Task: estimate the DFT-HSE06 result for a copper substitutional on titanium in rutile TiO2 (charge 0, spin 3/2, about C1 symmetry, nucleus: Ti with 6 O at 1.88 to 2.10 Å, 3.49 Å from the atom with the most spin) (remark: not checked against measurements; a lower, rearranged state exists).
Answer: e²qQ/h of ⁴⁷Ti -17.6 MHz and η_EFG 0.19